Computed values

| compound | space group | method | remark | result |
|---|---|---|---|---|
| Mo3B2(100) on MgV2O6(001) | - | r²SCAN+rVV10 | this method failed a lab check: work of separation | work of separation 1.91 J/m² |
| BN/MoSi2N4 van der Waals heterostructure | - | r²SCAN+rVV10 | - | binding energy 19.3 meV/Å²; spacing 3.31 Å; interface dipole -0.0418 eV |
| Ti2NbGa | Cmcm, No. 63 | r2SCAN | - | work of adhesion to Cu(001) by r2SCAN 2.69 J/m²; energy of the interface with Cu(001) by r2SCAN 1.32 J/m²; wetting ratio with Cu(001) by r2SCAN 0.77 |
| LiRhO2(0001) on SrTiO3(110) | - | r²SCAN+rVV10 | - | work of separation 0.937 J/m²; shortest distance across 1.81 Å; interface dipole -1.17 eV |